formula  space group  case  theory  remark  energy of formation [eV]
Ba₄NiO₆  R3̄c  V_Ni×, 44-atom supercell, referenced to the pure elements  r²SCAN  -  5.59
La₂ScGe₂  P4/mbm  Laᵢ×, 30-atom supercell, referenced to the pure elements  vdW-DF3-opt2  doubtful: it includes the strain energy of another functional's geometry  2.85
Pt2CuZn  I4/mmm  neutral Pt-on-Cu antisite, 32-atom cell, from the pure elements  PBEsol  -  0.58
K₃ZrTa₂O₉  P3̄m1  V_O× (next to 2 Ta), 30-atom supercell, referenced to the pure elements  r²SCAN  -  0.18
Pb₂CdSe₃  P3̄m1  Cdᵢ×, 24-atom supercell, referenced to the pure elements  HSE06  -  2.20
Na3Ba3PBi2  P31m  neutral Na vacancy, 27-atom cell, from the pure elements  PBEsol  -  1.25
Ca₂LaTaO₆  R3̄  La_Ca×, 30-atom supercell, referenced to the pure elements  HSE06  -  0.54
Co5Ni4  I4/mmm  neutral Co vacancy (next to 8 Co and 4 Ni), 27-atom cell, Co-rich  r²SCAN  -  1.73